{"formula": "VB2", "sg": "R-3m", "xc": "r²SCAN-L", "formation enthalpy [eV per atom]": -0.63, "observed": "VB2 (hexagonal, P6/mmm): formation enthalpy = -203.9 kJ/mol"}
{"formula": "MgAg2SiSe4", "sg": "I-42m", "xc": "DFT-HSE06", "formation enthalpy [eV per atom]": -0.62}